DFT results

1. monoclinic Pb3Sn2S2Te3(010) surface (space group Cm), d_slab = 8.7 Å: HISS+SOC calculated band-gap energy 1.07 eV
2. tetragonal La-Sc-Al compound LaSc5Al4 (space group P4/mmm): HISS calculated band-gap energy 0.00 eV